First-principles data

Crystal  Symmetry  System  Method  Remark  Result
PdZn7  Fm-3m  Al-on-Zn substitution (next to 12 Zn), 1 in 28  DFT-HSE06  doubtful  substitution energy 0.25 eV
PbSnSe2  P21/m  -  rev-vdW-DF2  -  V/N 27.7 A^3/atom
beta-zinc molybdate  -  Cu-on-Zn substitution, 1 in 4  RS-DDH  -  theoretical energy gap between occupied and unoccupied states 2.971 eV; net μ_spin per cell 1 Bohr magnetons; maximum local spin moment 0.781 Bohr magnetons
Gd2AgZn  P4/mmm  (110) surface, 7.6 Å film  BEEF-vdW  -  theoretical energy band gap 0.00 eV
TiCoNi4Al4  P1  -  DFT-PBEsol  -  DOS near EF (about ±0.4 eV) 0.563 states/eV per atom
W3ReSSe7  Pm  -  DFT-r2SCAN  doubtful: it includes the strain energy of another functional's geometry  formation energy -0.52 eV per atom
Ti2SbS  R3m  -  DFT-r2SCAN  -  DOS near EF (about ±0.4 eV) 0.644 states/eV per atom
YAgSnTe3  P21/m  -  DFT-HSE06  -  minimum nearest-neighbour distance 2.813 Å
LaYBiSc3O9  Cm  -  DFT-PBEsol  doubtful  hole effective mass (harmonic mean over directions) 2.512 m_0
CsAgCl2  Cmcm  (001) surface, 5.5 Å film  DFT-r2SCAN  -  IP 5.66 eV
Pd6Ag2B  Fm-3m  (111) surface, 4.6 Å film  DFT-r2SCAN  -  average distance from each atom to its closest neighbor 2.232 Å; z_max − z_min of the slab's atomic positions 2.359 Å; minimum nearest-neighbour distance 2.052 Å
(11-20)-oriented Ti2WMoC4 surface  R3m  7.6 Å film  HSEsol  doubtful: it includes the strain energy of another functional's geometry  surface energy σ 3.27 J m-2
Ca7Sn2GeN2  Cmmm  neutral Ca vacancy (site 2 of 4), 24-atom cell, from the pure elements  PET-MAD-S 1.6 (machine-learned potential)  -  energy of formation 2.75 eV
FePd4Ni7  P2/m  -  DFT-PBEsol  -  DOS near EF (about ±0.4 eV) 1.271 states/eV per atom; spin polarization around the Fermi energy -61.37 %; highest Γ-point phonon frequency of the simulation cell 276.4 cm⁻¹; maximum local spin moment 3.056 Bohr magnetons; ΔH_mix relative to Fe5Ni7 (Cmmm) and Pd5Ni7 (Cmmm) -25.37 meV atom⁻¹
Sc4AuGa3  P4/mmm  neutral Sc-on-Ga antisite (site 1 of 2), 32-atom cell  DFT-HSE06  -  DOS near EF (about ±0.4 eV) 0.554 states/eV per atom
Ta2Nb2CrC5  R-3m  Hf-on-Ta substitution, 1 in 8  PBEsol+DMFT  -  largest long-lived d-shell local moment in the paramagnetic state 1.635 Bohr magnetons; max. instantaneous d moment 2.395 Bohr magnetons
TiPtSi  Pnma  Zr-on-Ti substitution, 1 in 8  DFT-HSE06  -  theoretical energy gap between occupied and unoccupied states 0.000 eV
(10-11)-oriented Nb3N2 surface  R-3c  8.7 Å film  mBEEF  doubtful: it includes the strain energy of another functional's geometry  surface energy σ 2.19 J m-2
(010)-oriented MgLu2TiO6 surface  P21/c  8.3 Å film  r²SCAN+rVV10  -  conduction band minimum below the vacuum level 2.79 eV
(101)-oriented Zr5Ru4Ni surface  P4/mmm  9.5 Å film  HISS  -  theoretical energy band gap 0.00 eV
YSO  Cmce  (110) surface, 7.7 Å film  DFT-HSE06  -  average distance from each atom to its closest neighbor 2.111 Å; z_max − z_min of the slab's atomic positions 7.256 Å; minimum nearest-neighbour distance 2.033 Å
tantalum nitride (TaN)  P-62m  -  DFT-r2SCAN  -  DOS near EF (about ±0.4 eV) 0.100 states/eV per atom
Rb4IrO4  C2/m  -  MACE-MPA-0+D3(BJ) (machine-learned potential)  without LO-TO splitting  highest optical phonon frequency at Γ 641 cm⁻¹
Ge5S2Se2Te  R3m  neutral Se on the S site (site 1 of 2), 40-atom cell  DFT-HSE06  -  mean radial shift ⟨Δr⟩ of the defect's first neighbours (negative if inward) 0.049 Å; maximum atomic displacement in the host lattice 0.071 Å